Computed values

At the r2SCAN level, Mo Σ5 (001) twist GB (bcc) with Bi (most stable site, one solute atom per 0.99 nm²) shows a r_min(Bi–Mo) measured from the solute of 2.78 angstrom, a net Bader charge of the Bi solute of -0.30 e and a volume of the Voronoi polyhedron around the Bi solute of 18.8 Å^3.
According to HSE06 ΔSCF on r²SCAN+rVV10 geometries, a Cl atom (in C6H18ClSb2Si2; bonded to Sb) of the adsorbed product of the step O-SbCl2* + Sb(SiMe3)3 → O-SbCl(Sb(SiMe3)2)* + SiMe3Cl (earlier: SbCl3 binds at O-H and loses Cl as HCl) on α-cristobalite SiO2(101) with 4.9 single silanols per nm² (coverage 0.61 per nm²) (remark: its lab check passed, but had no case like this; the product may have lower forms; less sure, as electrons probably drifted into a level that the hole pulls down) has a Cl 2p3/2 core-level binding energy (CLBE, from the surface's pre-adsorption vacuum level, aligned to one measured peak) of 204.28 eV.
At the r2SCAN level, Al-site Ga adjacent to O-site N (Ga_{Al}–N_{O}) in alpha-aluminum oxide (space group R-3c, No. 167) (charge +3, atom: O with 1 N at 1.49 Å and 3 Al at 1.86 to 2.18 Å, 1.5 Å from the defect) shows an O Bader charge q (ground state) of -1.08 e and a Bader charge difference Δq of O (defective minus pristine crystal) of 0.60 e.
According to RPBE, Zr diffusion in fcc Rh (bulk) (remark: the same calculation in r2SCAN missed its lab check) has an Em(Zr_Rh–V_Rh) of 1.67 eV.
According to optB88-vdW//rev-vdW-DF2, the surface reaction CHC_ads → C2_ads + H_ads on Ru(0001) with 11.8 × 10¹⁴ cm⁻² of preadsorbed F (1.02 nm² cell) (remark: the same calculation in rev-vdW-DF2 missed its lab check on clean surfaces' barriers; the layer rearranges into a higher form than its reference, and a lower one may exist) has an ETS − E(separately adsorbed products) of 0.58 eV.
At the HSE06 level, amorphous indium tin zinc oxide (In:Sn:Zn = 3:1:2 in atomic ratio) with interstitial hydrogen (mean over 4 sites with 2 In + 1 Zn around the hydroxyl's O) (remark: a learned potential made the glass; not checked against measurements) shows a lowest barrier for a single proton hop to another O in the +1 charge state of 0.59 eV.
At the r²SCAN ΔSCF on HSE06 geometries level, an O atom (bonded to 1 H at 0.98 Å, 1 Si at 1.67 Å and 1 Hf at 2.35 Å; bonded to the added H; 0.5 Å into the amorphous SiO2 from the interface) at an O vacancy with added 2 H (charge +4; 0.7 Å into the amorphous SiO2 from the interface) in a stack of orthorhombic Hf0.5Zr0.5O2(100) on amorphous SiO2 (remark: atoms' shifts narrowly missed their lab check; one small model of the interface; the alloy is an ordered stand-in; the passivant doesn't stay bonded at the defect) shows an O 1s core-level shift (CLS) referenced to the same atom in the defect-free cell of 3.21 eV.
According to HSE06 + one-dimensional multiphonon theory, In-site Ni (Ni_{In}) in zinc-blende indium(III) phosphide (space group F-43m, No. 216) (net spin 3 μB at charge 0 and 2 μB at charge -1) (remark: a real capture probably passes through an excited state; from an extrapolated curve; other routes probably dominate; such values missed their lab check badly, and real capture can be far faster) has a hole trapping cross-section at room temperature, direct multiphonon mechanism, trap charge -1 before capture of 9.3e-15 cm², a hole trapping cross-section at 150 K, direct multiphonon mechanism, trap charge -1 before capture of 2.2e-14 cm², a hole trapping cross-section at 450 K, direct multiphonon mechanism, trap charge -1 before capture of 5.4e-15 cm², a direct multiphonon rate coefficient for hole capture at room temperature into the defect with initial charge q = -1 of 1.3e-07 cm³/s and an Ea of the hole-capture cross-section σp(T) around 300 K (initial charge state q = -1) of -0.03 eV.
At the r2SCAN level, Y-site Ge adjacent to an O-site vacancy (Ge_{Y}–V_{O}) in cubic yttria (charge +3, on the Y site with 6 O at 2.25 to 2.33 Å) (remark: such values missed their lab check, which had only other elements) shows an yttrium 3d initial-state chemical shift in binding energy, referenced to the perfect lattice and averaged over the 2 atoms in the lower-valued of 2 distinct sets lying 2.9 Å from the centre of the defect of 1.10 eV, an initial-state Y 3d core-level shift (CLS, binding-energy scale) from pristine bulk for one atom in the shell 2.9 Å from the defect center, higher in value of the shell's 2 site classes of 1.22 eV and an initial-state Y 3d core-level shift ΔEB with respect to the perfect crystal for the atom at 4.6 Å from the defect centre of 0.51 eV.
At the HISS level, F on O's site in hexagonal La2O3 (space group P-3m1) (on the O site with 6 La neighbours at a mean 2.73 Å, net spin 0 μB at charge +1 and 1 μB at charge 0) shows a mass-weighted lattice relaxation ΔQ between the +1 and 0 charge states of 2.66 amu^½ Å and a peak atomic displacement for the +1/0 charge-state pair of 0.10 angstrom.
At the r²SCAN on r²SCAN+rVV10 geometries level, a Si atom (in SiH3; bonded to 3 H, and to 2 Ti of the surface) of the adsorbed product of the step Si2H6 → SiH3* + SiH3* on TiN(100) (clean surface) (coverage 0.86 per nm²) (remark: the product may have lower forms) shows a ground-state q_Bader(Si) of 1.48 e, an atoms-in-molecules (AIM) charge on Si with the core vacancy present and its charge counted of 0.89 e and a ΔN_Bader of the adsorbate (core-hole state minus ground state, overestimates charge transfer) of 0.64.
At the LDA level, lanthanum–scandium co-doped tetragonal ZrO2 (P42/nmc), on 3.12% and 3.12% of cation sites respectively, with 1.56% of O sites vacant as compensation (stress-free, one quasi-random Zr30LaScO63 cell) (remark: not checked against measurements) shows an ε∞ (mean) of 5.54.
At the RPBE//rev-vdW-DF2 level, ScCp2Cl adsorbed on Al/Sc-terminated Al3Sc(111) precovered with 5.4 C2H5 per nm² (2.03 nm² cell) (remark: the same calculation in rev-vdW-DF2 missed its lab check on clean surfaces; it binds differently on the clean surface) shows a ΔE_ads relative to the clean surface (positive = weaker adsorption) of 0.64 eV.
According to HSE06 on r²SCAN geometries, InAlP2 (P-4m2) with Zn on 12.5% of the In sites (1.4×10²¹ cm⁻³) (ordered alloy, periodic array of neutral dopants, at the undoped r2SCAN lattice, no spin-orbit coupling) (remark: this method missed its lab check) has an optical effective mass m*_opt (undoped host, rigid bands, same hole concentration) of 0.667 mₑ and a ħω_p (unscreened, undoped host in the RBA, equal hole density) of 1.68 eV.
At the HSE06 level, C on N's site next to P on Si's site in Si2N2O (space group Cmc21) (charge -1, spin 1/2, about C1 symmetry, nucleus: O with 2 Si at 1.60 to 1.62 Å, 3.87 Å from the atom with the most spin) (remark: this charge is never the stable one) shows a ¹⁷O HFC principal value Aii (lowest in magnitude) of -5.96 MHz, an intermediate-magnitude principal value of the ¹⁷O hyperfine tensor of -6.26 MHz, a ¹⁷O HFC principal value Aii (greatest in magnitude) of -7.86 MHz and a core contribution to the ¹⁷O Fermi contact term of 0.27 MHz.
According to HSE06 on r²SCAN geometries, an O atom (bonded to 1 In and 2 Ga at 1.83 to 2.13 Å) in amorphous InGaZnO4 (cooled at 3 K/ps) (defect-free, quenched sample 6) (remark: such values missed their lab check; a learned potential made the glass) has a ¹⁷O quadrupole coupling constant (C_Q) of 5.00 MHz.
At the LDA on r²SCAN+rVV10 geometries level, a substrate-free HfO2 film with a thickness of 6 cation layers, cut parallel to the (001) plane of the polar Pca21 crystal (polar axis c, 1×2 cell, with 2 × (OH⁻ added on the positive face and H⁺ added on the negative face), doped with 1 N for O and 1 F for O per 52 Å² cell, dopants in the outermost cation layer at the polarization's positive face) (remark: the same calculation in r2SCAN+rVV10 missed its lab check; includes a lasting rearrangement of the host) shows a segregation energy (mid-slab reference, negative values favourable) of -1.495 eV per N.
At the r2SCAN level, a Ga atom (bonded to 4 O; 3.48 Å from the defect) at an O vacancy holding one H (charge -1; as H on metal; the missing O was bonded to 4 In; nearest metals In at 1.9 Å, In at 2.1 Å, In at 2.4 Å, In at 2.9 Å and Ga at 3.5 Å) in amorphous In-Ga-Zn oxide (In:Ga:Zn = 3:2:1) (remark: not checked against measurements; a learned potential made the glass; it may ionize in a larger cell; metals trap two of the electrons, and in HSE06 such forms are almost never as stable as charge +1; without the cell's charged background, about 0.2 eV higher per unit of positive charge; with the core hole its sign may differ) shows a Ga 1s XPS binding energy shift (initial-state approximation) referenced to the mean of all Ga sites in the defect-free film of -0.11 eV and a change in the atom's initial-state Ga 1s binding energy on introducing the defect of -0.26 eV.
According to r²SCAN+rVV10, the reaction O-H* + TiCp2Cl2 → O-Ti(C5H5)2Cl* + HCl (first ligand exchange) on anatase TiO2(001) surface hydroxylated with 4.7 singly coordinated (terminal) OH per nm² (1.28 nm² cell) has a Ti-O bond length of the newly formed bond in the product of 1.88 angstrom.
At the r²SCAN+rVV10//rev-vdW-DF2 level, the dissociation of Ta(NH)I3* into TaNI3* and H* on N-terminated ε-TaN(10-11) (remark: the same calculation in rev-vdW-DF2 missed its lab check; a pose with a barely broken bond is lower; further bonds break past the saddle) shows an activation energy (Ea) relative to the adsorbed reactant state of 1.14 eV.
According to r2SCAN, N-site S adjacent to interstitial H (S_{N}–H_{i}) in wurtzite gallium(III) nitride (net spin 1 μB at charge +1 and 0 μB at charge 0, in a metastable form at charge +1) (remark: one charge is never the lowest (negative U); the pair isn't bound at some charges; such barriers missed their lab check, and real ones can be far lower) has an electron capture barrier Eb (classical, CCD, initial charge state q = +1) of 0.10 eV, a Marcus barrier for electron capture in charge state +1 of 0.20 eV and a hole capture barrier from Marcus theory (initial charge state 0) of 0.00 eV.
According to DD-RSH-CAM, interstitial P (P_{i}) in BiSbTe3 (space group P2/m, No. 10) (an ordered alloy) (remark: a lower state may be missing; a charge may not be stable; a further charge may be stable; this method missed its lab check) has a maximum stable charge state, q_max of 3 e and a lowest stable net charge of -1 e.
At the r²SCAN+rVV10 on rev-vdW-DF2 geometries level, an ordered monolayer of the carboxylic acid C5H10O2 (R-COOH → RCOO* + ½ H2, R = butyl) on bare Ti(0001) (5.39 molecules per nm², 2 per cell) (remark: not checked against measurements; r2SCAN+rVV10's magnetism here may be an artefact; a carboxylate has bent over, and binds through its carbon too; without spin, though the layer may be magnetic) shows a ΔE_rxn per molecule (vs uncoated surface + gas, negative if favourable) of -5.23 eV.
At the rev-vdW-DF2 level, the reaction 2 Ni(dmap)2(g) + SiHCl3(g) + H2(g) → Ni2Si(s) + 2 Hdmap(g) + 2 CH3N(CH3)CH2C(CH3)O(g) + 3 HCl(g) (Hdmap: 1-dimethylamino-2-propanol, dmap: 1-dimethylamino-2-propoxide) (remark: this method missed its lab check, putting depositions too far uphill) shows a ΔEel for the reaction of 0.82 eV, a thermodynamic driving force as ΔG of reaction at 200 °C, each gas at 1 bar of -2.38 eV, a thermodynamic driving force as ΔG of reaction at 300 °C, each gas at 1 bar of -3.01 eV and a thermodynamic driving force as ΔG of reaction at 400 °C, each gas at 1 bar of -3.64 eV.